Computed values

According to OFR2, Pd5Pb (space group R32) has a volume of 16 Å^3/atom. At the GGA-PBEsol level, AuCu₂Zn (space group I4̄m2) shows a ΔHf of -0.1 eV atom⁻¹.